Simulation summary

## TeCl + SH dissociation channel of the isolated TeCl(SH) molecule
r2SCAN-D4//ωB97X-D3(BJ) results
remark: not checked against measurements
dissociation energy at 0 K: 2.23 eV